* an extra F atom in amorphous W2C, in one cell, at the highest saddle of the easiest endless path, with nearby atoms W 1.98, W 2.07, W 2.11 Å away, without zero-point energy: DFT-r2SCAN (remark: not checked against measurements; the search's rougher settings may have chosen the wrong site or path; the chain of hops may not join up in DFT; for H in metallic glasses such barriers are mostly above the measured ones; a learned potential made the glass) activation energy Q_p for permeation from gaseous F2 on a per-atom basis 0.84 eV
* face-centered cubic Co, platinum substitutional (Pt_Co): RPBE (remark: this method missed its lab check) change in defect formation energy at -1.5% volumetric strain under hydrostatic deformation 104 meV, change in defect formation energy at +1.5% volumetric strain under hydrostatic deformation -97 meV, change in defect formation energy at -2% biaxial strain in the (111) plane 220 meV, change in defect formation energy at +2% biaxial strain in the (111) plane -175 meV, ΔE_f at -1% strain under uniaxial stress along [100] 19 meV, ΔE_f at +1% strain under uniaxial stress along [100] -17 meV
* tungsten- and nitrogen-doped TiO2 anatase (1 W in place of titanium and 2 N in place of oxygen in 16 formula units), most stable of the arrangements considered, mechanically free, symmetry Pm: r2SCAN+rVV10 (remark: not checked against measurements) average bond length at the Ti sites 1.949 Å, CN_eff(Ti) 5.9, average bond length at the W sites 1.907 Å, CN_eff(W) 5.1
* adlayer of Cp on Ir(100), simulation cell of 1.19 nm² in the surface plane: rev-vdW-DF2 (remark: not checked against measurements) average formation energy per adsorbed species at 0.8 per square nanometre, relative to CH4 and H2 in the gas phase 2.88 eV, average formation energy per adsorbed species at 1.7 per square nanometre, relative to CH4 and H2 in the gas phase 2.94 eV, average formation energy per adsorbed species at 2.5 per square nanometre, relative to CH4 and H2 in the gas phase 3.06 eV, average formation energy per adsorbed species at 3.4 per square nanometre, relative to CH4 and H2 in the gas phase 3.12 eV
* hydroxylated (-111)-oriented monoclinic HfO2 surface with 2.3 × 10¹⁴ terminal and 2.3 × 10¹⁴ bridging OH per cm², band of the symmetric Hf-O stretch of O bonded to two Hf and Mo (mixed with the antisymmetric Mo-F stretch of F bonded to Hf and Mo; Hf-O stretch of OH bonded to two Hf; one mode per cell) at the reacting site before the step O-MoF5* + H2O → O-MoF4(OH)* + HF (earlier: MoF6 binds at O-H and loses F as HF), lateral cell size 1.3 nm²: DFT-PBEsol (remark: not checked against measurements; other bonds also changed, which the equation doesn't show; less sure, as it couples to atoms that were held) integrated IR absorption intensity per cell, polarised along the surface normal 0.1 km/mol
* hydroxylated α-Al2O3(0001) with a bridging OH density of 15.3 nm⁻², band of the O-H stretch of OH bonded to two Al (the higher in wavenumber of 2 such; 3 modes per cell) at the reacting site before the step O-H* + SiPh(OMe)3 → O-SiPh(OMe)2* + MeOH, lateral cell size 1.4 nm²: DFT-PBEsol (remark: such values missed their lab check in r2SCAN+rVV10) intensity-weighted mean harmonic frequency 3757 cm⁻¹
* an O vacancy with 2 N in place of 2 O beside it near the interface of amorphous HfO2 on amorphous In2O3, 0.6 Å into the amorphous In2O3 from interface 1: DFT-r2SCAN (remark: one site in one model; a lower state of another sort isn't counted; a lower structure may be missing; includes a wider rearrangement of the stack; an unsure charge correction; not checked against measurements) ΔE of passivation exchanging atoms with molecular N2 and O2 (negative means exothermic), E_F = midgap of amorphous In2O3 4.76 eV
* cubic BAs (space group F-43m, cubic), silicon–silicon complex (Si_B–Si_B), charge 0, atom: Si with 4 As at 2.28 to 2.49 Å and 1 Si at 2.53 Å, part of the defect: r2SCAN ΔSCF (remark: such values missed their lab check; one k-point can split like atoms by about 0.3 eV; the frozen core may make Si's shifts 10 to 20% too large) ΔE_B(Si 2p) relative to Si_B (q = +1) -1.09 eV, Si 2p initial-state CLS vs. Si_B (q = +1) -0.94 eV, core-hole screening contribution to the Si 2p binding-energy shift with respect to substitutional Si_B with charge +1 -0.15 eV
* the reaction SiCl4* → SiCl3* + Cl* on Ni-terminated δ-Ni2Si(100) (axes b < a < c) precovered with 7.6 O per nm², 1.05 nm² cell: rev-vdW-DF2 (remark: this method missed its lab check on clean surfaces' barriers; the surface itself rearranges; the layer rearranges into a lower form than its reference; the layer has a lower arrangement that the search missed; counts from the reactant's rearranged layer; may include a further rebuilding of the surface) activation energy from the adsorbed reactant 0.67 eV
* H-terminated Si(110) (apart from the reaction site), those unreacted Si-H bonds that were held in place (8 per cell) around the step Si2H6(g) → SiH3* + SiH3* (at two bonded surface atoms (bare Ge and bare Ge)), lateral cell size 1.3 nm²: finite-field PBEsol (remark: not checked against measurements; each bond is taken as a local mode) total IR int. of their str. modes (before step, out-of-plane E-field) 57 km/mol
* amorphous InGaZnO4 capped with amorphous SiO2 (model no. 2), O atom (bonded to 1 H at 0.97 Å, 1 Ga at 1.83 Å and 1 In at 2.23 Å; bonded to the added H; 2.0 Å into the amorphous InGaZnO4 from the interface) at an O vacancy with added H (charge +3; 2.4 Å into the amorphous InGaZnO4 from the interface) in a stack: PBEsol ΔSCF on HSE06 geometries (remark: atoms' shifts narrowly missed their lab check; one small model of the interface; includes a wider rearrangement of the stack; an unsure alignment; atoms move off their sites; the passivant doesn't stay bonded at the defect) O 1s CLS vs. mean BE inside defect-free a-InGaZnO4 1.74 eV, initial-state contribution to the O 1s core-level shift relative to the mean line position inside defect-free amorphous InGaZnO4 0.82 eV, screening contribution to the O 1s binding-energy shift with respect to the average inside the a-InGaZnO4 without the defect 0.92 eV
* bare bixbyite Y2O3(111), reaction Y* + 3 HCl(g) + 2 pyridine(g) → Y vacancy holding 3 H + YCl3(py)2(g) (py = pyridine) at a top Y atom (originally bonded to 5 O), 1.94 nm² cell: rev-vdW-DF2//r2SCAN+rVV10 (remark: not checked against measurements) overall reaction energy per removed atom -2.80 eV
* NH2/H-terminated AlN(10-10) (one NH2 on each surface Al, one H on each surface N), band of the Al-N stretch of NH bonded to Al and Hf (one mode per cell) at the reacting site after the step N-H* + Hf(NMe2)4 → N-Hf(NMe2)3* + HNMe2, lateral cell size 0.9 nm²: r2SCAN+rVV10 (remark: the product may have lower forms) bond length averaged over the stretching bonds 1.812 Å
* O vacancy near the interface of orthorhombic HfO2(100) on amorphous SiO2, orthorhombic HfO2, 1.8 Å from interface 1, Hf CN = 3: DFT-HSE06 (remark: one site in one model; this method missed its lab check; includes rebonding) mass-weighted distortion ΔQ (0/-2) 8.2 amu^½ Å
* RuSi (space group Pm-3m), under a constant hydrostatic pressure of 4 GPa, in tension along [111], other stresses relaxed, stress and strain counted from the hydrostatic state: DFT-r2SCAN (remark: past the first instability in r2SCAN) transverse strain perpendicular to the loading direction and to [1-10] at 25% tensile strain -6.3 %, transverse strain perpendicular to the loading direction and to [1-10] at 27.5% tensile strain -6.8 %, transverse strain perpendicular to the loading direction and to [1-10] at 30% tensile strain -7.3 %, transverse strain perpendicular to the loading direction and to [1-10] at 32.5% tensile strain -7.8 %
* PSG with a 1:8 P:Si atomic ratio (modeled as Si32P4O74), reaction P=O + H2 → P(H)-OH of one molecule with one P=O bond, reaction at one representative 1.45 Å bond, the attacked phosphorus lying 1.45, 1.57, 1.57 and 1.58 Å from its four bonded O atoms, the double-bonded oxygen joined to 1 P: transition-state theory on r2SCAN+rVV10 (remark: not checked against measurements; the glass is a bond-switching model; no tunnelling or back reaction) log10 of the frequency factor in s⁻¹ at 900 °C, zero-point term included 8.9
* a free-standing (001) film of 6 cation layers cut from brookite (Pbca) TiO2, indexed on a 9.2 × 5.4 × 5.1 Å cell, with 1 × (3 O replaced by 2 N) on each face per 50 Å² cell: r2SCAN+rVV10 (remark: not checked against measurements; these methods wrongly put other TiO2 phases below rutile) ΔE vs. bulk rutile (P42/mnm) and free NH3, H2O, 0 K 717.2 meV per cation, excess energy of the underlying bulk polymorph over bulk rutile (P42/mnm) -15.8 meV per cation
* a-GaZnO (Ga:Zn = 1:1), O atom (neighbours Ga at 1.80 Å (which has 4 O), Ga at 1.88 Å (4 O), Zn at 1.95 Å (5 O)), pristine structure from quench run 4, 1 eV line broadening, absolute energy scale set by the measured peak of ZnO: r2SCAN with half a core hole (remark: not checked against measurements; a learned potential made the glass) O K-edge absorption cross section at the 1st of 4 peaks 1.05 Mb, O K-edge XAS intensity at the top of peak 2 of 4 (as a cross section) 1.24 Mb, O K-edge XANES peak cross-section (peak 3 of 4) 0.97 Mb, σ_peak (O K-edge, peak 4 of 4) 0.63 Mb
* rutile SnO2, osmium-for-tin substitution (Os_Sn), total spin moment of 2 μB in the +2 charge state and 3 μB in the +1 charge state, with a metastable structure in the +2 charge state: HISS (remark: from an extrapolated curve; such barriers missed their lab check, and real ones can be far lower) classical barrier to hole trapping by the defect in charge state +1, from configuration-coordinate curves 0.00 eV
* bare, unpassivated NiSi(010) (space group No. 62, Pnma setting, b shortest), O atom (bonded to C; O-C 1.14 Å; one of 3 alike) of intact adsorbed dicobalt hexacarbonyl tert-butylacetylene, coverage 0.44 × 10¹⁴ cm⁻²: RPBE ΔSCF on r2SCAN+rVV10 geometries (remark: not checked against measurements; the thin slab distorts; the surface is metastable, as it has a lower form; partly dissociated, with a bond stretched by over 18%; a bond of the surface opens; a charge-transfer final state, so the main line may lie higher) ΔE_B(O 1s) + Φ(adsorbate-free surface), relative to gaseous Co2(CO)6(HC≡CtBu), O bonded to C -2.07 eV
* glassy In2O3, O atom (bonded to 3 In; 3.67 Å from the defect) at an O vacancy with one H 2.5 Å away (charge -1; as H on metal; the missing O was bonded to 3 In; the metals nearest to the vacant site are In at 1.7 Å, In at 2.0 Å, In at 2.5 Å, In at 3.3 Å and In at 4.0 Å): HSE06 on r2SCAN geometries (remark: such values missed their lab check; a learned potential made the glass; it may ionize in a larger cell; metals trap two of the electrons, and in HSE06 such forms are almost never as stable as charge +1) ¹⁷O NMR quadrupolar coupling parameter C_Q 3.91 MHz
* polar orthorhombic (Pca21) HfO2 with Al on 6.25% of the cation sites and Nb on 6.25% of the cation sites, clamped to the polar phase's (001) plane at -2% biaxial strain, in its own lowest orientation, one quasi-random Hf28Al2Nb2O64 cell: r2SCAN+rVV10 CN_eff(Al) 5.7, d_mean(Al), bond length 1.961 Å, CN_eff(Hf) 6.6, d_mean(Hf), bond length 2.125 Å, CN_eff(Nb) 6.4, d_mean(Nb), bond length 2.033 Å
* clean Si0.25Ge0.75(001)-2×1 slab, band of the antisymmetric P-H stretch of PH2 bonded to Si (one mode per cell) at the reacting site after the step PH3(g) → PH2* + H* (at the two atoms of one dimer (bare Si and bare Si)), lateral cell size 2.5 nm²: DFT-PBEsol (remark: not checked against measurements; the product may have lower forms; rough, from few k-points) total in-plane IR intensity per cell (both components added) 2.0 km/mol
* surface reaction SiH3CH3(ad) → SiH2CH3(ad) + H(ad) on the Si termination of tetragonal MoSi2(112) in the presence of preadsorbed Si (16.9 atoms per nm²), simulation cell of 1.24 nm² in the surface plane: r2SCAN+rVV10//rev-vdW-DF2 (remark: the same calculation in rev-vdW-DF2 missed its lab check on clean surfaces' barriers; the surface itself rearranges; the layer rearranges into a lower form than its reference; the layer has a lower arrangement that the search missed; counts from the reactant's rearranged layer) activation energy from the adsorbed reactant 0.39 eV